Task: estimate the r2SCAN shifted to the HSE06 gap result for Li2CeO3 [#65].
Answer: refractive index at long wavelengths 1.93, electronic permittivity 3.73, refractive index at 589 nm 1.98, birefringence at long wavelengths 0.204, birefringence at 589 nm 0.225 and Abbe number 26

Task: estimate the DFT (r2SCAN) result for the 193Ir Mössbauer spectrum of Ni2RuIr2 [Immm].
Answer: isomer shift against Ir metal (Ir) 0.85 mm/s